{"compound": "Cd5Se2Te3", "space_group": "#8", "system": "(010) surface plane, t_film = 4.6 Å", "expt.": "bulk CdSe0.4Te0.6 (alloy): band gap 1.32 eV (minimum of gap versus composition)", "method": "DFT-HSE06", "calculated VBM–CBM gap [eV]": 2.7}
{"compound": "InAl3O6", "space_group": "#146", "system": "Cd_In center, 1 out of 4", "method": "DFT-PBE", "substitutional energy [eV]": 2.9}